DFT results

amorphous gallium zinc oxide with an atomic Ga:Zn ratio of 1:1, Zn atom (bonded to 3 O; to 4 O without the defect; 2.44 Å from the defect) at an O vacancy (charge 0; the missing O was bonded to 2 Ga and 2 Zn; nearest metals Ga at 1.2 Å, Ga at 1.6 Å, Zn at 2.4 Å, Zn at 2.4 Å and Zn at 3.4 Å) by HSE06 on r2SCAN geometries (remark: such values missed their lab check; a learned potential made the glass) => ⁶⁷Zn NMR quadrupolar coupling parameter C_Q 52.2 MHz
amorphous In-Ga-Zn oxide (In:Ga:Zn = 1:1:4), Zn atom (bonded to 4 O; 2.35 Å from the defect) at interstitial H (charge -1; as a hydroxyl; nearest metals Zn at 2.3 Å, Zn at 2.5 Å, Zn at 2.5 Å, Zn at 2.6 Å and Ga at 2.9 Å) by LAK on r2SCAN geometries (remark: such values missed their lab check; a learned potential made the glass; it may ionize in a larger cell; metals trap two of the electrons, and in HSE06 such forms are almost never as stable as charge +1; includes a lasting rearrangement of the glass) => ⁶⁷Zn NMR quadrupolar coupling parameter C_Q -26.4 MHz
amorphous gallium zinc oxide with an atomic Ga:Zn ratio of 1:5, Zn atom (with a share of the trapped electrons; neighbours O at 1.90 and 1.94 Å; nearest metal Ga at 2.42 Å; 1.59 Å from the defect) at an O vacancy (charge 0; the missing O was bonded to 1 Ga and 3 Zn; nearest metals Zn at 1.6 Å, Ga at 1.6 Å, Zn at 2.4 Å, Zn at 2.4 Å and Ga at 3.2 Å) by LAK on r2SCAN geometries (remark: such values missed their lab check; a learned potential made the glass) => ⁶⁷Zn NMR quadrupolar coupling parameter C_Q 48.2 MHz, electric field gradient asymmetry parameter 0.08
amorphous indium zinc oxide with an atomic In:Zn ratio of 1:5, Zn atom (bonded to 4 O; 2.36 Å from the defect) at an O vacancy holding two H (charge +2; as one H on metal and a hydroxyl; the missing O was bonded to 2 In and 2 Zn; nearest metals Zn at 1.9 Å, Zn at 1.9 Å, In at 2.6 Å, In at 2.9 Å and Zn at 3.3 Å) by LAK on r2SCAN geometries (remark: such values missed their lab check; a learned potential made the glass; the sign means little, as η is near 1) => ⁶⁷Zn NMR quadrupolar coupling parameter C_Q 13.2 MHz